DFT-PBEsol run on In4GaAl3P8 (space group I-4m2) finished: bulk modulus K = 76 GPa
PET-MAD-S 1.6 (machine-learned potential) run on LaYTl2TeS3 (space group Pm) finished: bulk modulus K = 32 GPa
DFT-PBEsol run on TaNb2Rh3 (space group P4/mmm) finished: bulk modulus K = 249 GPa
PET-MAD-S 1.6+D3(BJ) (machine-learned potential) run on Lu₃Se₂SF₃ (space group R32, rhombohedral) finished: bulk modulus K = 106 GPa
DFT-PBEsol run on CaMgZn (space group I4mm, tetragonal) finished: bulk modulus K = 36 GPa
Stillinger-Weber (force field) run on Hg₄SSe₂Te (space group R3m, rhombohedral) finished: bulk modulus K = 51 GPa
PET-MAD-S 1.6 (machine-learned potential) run on TiPdGeSi (space group Pmn2₁, orthorhombic) finished: bulk modulus K = 119 GPa
DFT-PBEsol run on LaZr₃N₄ (space group Cmmm, orthorhombic) finished: bulk modulus K = 227 GPa